{"formula": "amorphous In-Ga-Zn oxide (In:Ga:Zn = 1:2:1)", "case": "O atom (neighbours Ga at 1.85 Å (which has 4 O), Ga at 1.95 Å (4 O), Ga at 1.97 Å (4 O); 2.09 Å from the defect) at an O vacancy (charge +2; the missing O was bonded to 2 Ga and 1 Zn; nearest metals Ga at 1.9 Å, Zn at 2.3 Å, Ga at 2.6 Å, Zn at 3.2 Å and Zn at 3.2 Å)", "xc": "LAK on r²SCAN geometries", "remark": "such values missed their lab check; a learned potential made the glass", "quadrupole coupling C_Q of ¹⁷O [MHz]": 6.03, "field-gradient asymmetry η": 0.11}
{"formula": "amorphous oxide of Ga and Zn in the atomic ratio 1:2", "case": "O atom (neighbours Zn at 1.90 Å (which has 4 O), Zn at 1.96 Å (4 O), Zn at 2.03 Å (3 O), Zn at 2.20 Å (4 O); 2.67 Å from the defect) at an O vacancy with one H 2.8 Å away (charge -1; as H on metal; the missing O was bonded to 3 Ga; the metals nearest to the vacant site are Ga at 1.5 Å, Ga at 1.6 Å, Ga at 2.5 Å, Zn at 3.3 Å and Zn at 3.7 Å)", "xc": "LAK on r²SCAN geometries", "remark": "such values missed their lab check; a learned potential made the glass; metals trap two of the electrons, and in HSE06 such forms are almost never as stable as charge +1; the sign means little, as η is near 1", "quadrupole coupling C_Q of ¹⁷O [MHz]": 1.89, "field-gradient asymmetry η": 0.99}
{"formula": "amorphous oxide of Ga and Zn in the atomic ratio 5:1", "case": "O atom (bonded to 2 Ga and 1 Zn at 1.83 to 1.95 Å) (the lower in coupling of 2 such), defect-free quenched configuration #8", "xc": "LAK on r²SCAN geometries", "remark": "such values missed their lab check; a learned potential made the glass", "quadrupole coupling C_Q of ¹⁷O [MHz]": 4.32}
{"formula": "a-InGaZnO (In:Ga:Zn = 1:1:4)", "case": "O atom (bonded to 1 In, 1 Ga and 2 Zn; 3.21 Å from the defect) at an O vacancy (charge 0; the missing O was bonded to 1 Ga and 2 Zn; nearest metals Ga at 1.5 Å, Zn at 1.7 Å, Zn at 2.2 Å, Zn at 3.1 Å and Zn at 3.2 Å)", "xc": "LAK on r²SCAN geometries", "remark": "such values missed their lab check; a learned potential made the glass", "quadrupole coupling C_Q of ¹⁷O [MHz]": -2.00}
{"formula": "amorphous oxide of Ga and Zn in the atomic ratio 2:1", "case": "O atom (bonded to 1 Ga and 2 Zn; 2.92 Å from the defect) at an O vacancy holding one H (charge -1; as H on metal; the missing O was bonded to 3 Ga; nearest metals Ga at 1.2 Å, Ga at 1.8 Å, Ga at 2.8 Å, Ga at 2.9 Å and Zn at 3.5 Å)", "xc": "HSE06 on r²SCAN geometries", "remark": "such values missed their lab check; a learned potential made the glass; metals trap two of the electrons", "quadrupole coupling C_Q of ¹⁷O [MHz]": 4.55}
{"formula": "melt-quenched amorphous InGaZnO4 (quench rate 3 K/ps)", "case": "O atom (of a hydroxyl; neighbours Ga at 1.94 Å (which has 5 O), In at 2.29 Å (6 O), In at 2.62 Å (6 O); H at 0.972 Å; 0.97 Å from the defect) at interstitial H (charge +1; as a hydroxyl; nearest metals Ga at 2.5 Å, In at 2.7 Å, Ga at 2.9 Å, In at 3.1 Å and Zn at 3.1 Å)", "xc": "HSE06 on r²SCAN geometries", "remark": "such values missed their lab check; a learned potential made the glass; the sign means little, as η is near 1", "quadrupole coupling C_Q of ¹⁷O [MHz]": 6.77, "field-gradient asymmetry η": 0.94}
{"formula": "amorphous In-Zn oxide (In:Zn = 2:1)", "case": "O atom (bonded to 1 In and 3 Zn at 1.93 to 2.24 Å), defect-free, quenched sample 6", "xc": "LAK on r²SCAN geometries", "remark": "such values missed their lab check; a learned potential made the glass", "quadrupole coupling C_Q of ¹⁷O [MHz]": 1.17}
{"formula": "amorphous In-Ga-Zn oxide (In:Ga:Zn = 5:1:6)", "case": "O atom (bonded to 1 In, 1 Ga and 2 Zn; 3.44 Å from the defect) at an O vacancy holding two H (charge 0; as two H on metals; the missing O was bonded to 4 Zn; nearest metals Zn at 1.9 Å, Zn at 1.9 Å, Zn at 1.9 Å, Zn at 2.2 Å and Ga at 3.5 Å)", "xc": "HSE06 on r²SCAN geometries", "remark": "such values missed their lab check; a learned potential made the glass", "quadrupole coupling C_Q of ¹⁷O [MHz]": -1.31}